## initially bare Ru(10-10), after adsorbing 2.2 Cl per nm², 0.92 nm² cell
r2SCAN+rVV10 results
remark: its electronic state is in doubt; r2SCAN+rVV10's magnetism here may be an artefact
avg. Bader partial charge, added Cl on 2 Ru: -0.48 e
average Cl–Ru bond length of added Cl bonded to 2 Ru: 2.391 Å